DFT results

Within SG4, trigonal Ca3Ga3Ge2SbO14 [P321] is found to have an electron band mass of 0.39 m_e.

trigonal HfZrC [P3m1] was studied in DFT-r2SCAN, where its DOS near EF (about ±0.2 eV) equals 0.608 states/eV per atom, its Fermi velocity averaged over the Fermi surface equals 3.407 10⁵ m/s, its free-carrier plasma energy averaged over all directions equals 3.636 eV, its in-plane Drude plasma frequency equals 4.092 eV, its c-axis Drude plasma frequency equals 2.487 eV and its product of resistivity and electron mean free path, averaged over directions equals 16.18 10⁻¹⁶ Ω m².

Within DFT-r2SCAN, monoclinic Zr3Ti6CN2 [C2/m] (+2.4% biaxial strain in the (001) plane) is found to have a minimum optical phonon frequency ω_min at the Γ point (imaginary modes negative) of 114.2 cm^-1.

In experiments on TiO2 (I41/amd), the bulk modulus is 179 GPa (anatase). anatase (titanium dioxide) was studied in PET-OMAD-S (machine-learned potential), where its bulk modulus B0 equals 191 GPa.